Simulation summary

According to r²SCAN+rVV10, the neutral point defect V_{Au} in Na2AuSb (Cmcm, orthorhombic) has a change of the net moment by a vacancy of 0.98 μB.
At the r²SCAN+rVV10 level, the neutral point defect V_{Ag} in Nd2AgSe (Cmcm, orthorhombic) (remark: 4f moments left out) shows a change of the net moment by a vacancy of 0.00 μB.
At the r²SCAN+rVV10 level, a neutral Ag vacancy in AgZn2GaSe4 (I-42m) shows a change of the net moment by a vacancy of 0.00 μB.
At the r2SCAN meta-GGA level, the neutral point defect V_{O} in CrTaO4 (I41md, tetragonal) shows a change of the net moment by a vacancy of 0.00 μB.
At the r2SCAN meta-GGA level, the neutral point defect V_{Ag} in Ag3PS4 (Pmn21, orthorhombic) shows a change of the net moment by a vacancy of 0.00 μB.
According to r2SCAN meta-GGA, a neutral O vacancy in Sc6IrO12 (R-3) has a change of the net moment by a vacancy of -2 μB.
At the r2SCAN meta-GGA level, the neutral point defect V_{Ti} in Ti2GeSi (P21/m, monoclinic) shows a change of the net moment by a vacancy of 0.00 μB.
At the r2SCAN meta-GGA level, the neutral point defect V_{Pd} in PdCu3 (R-3m, rhombohedral) shows a change of the net moment by a vacancy of 0.00 μB.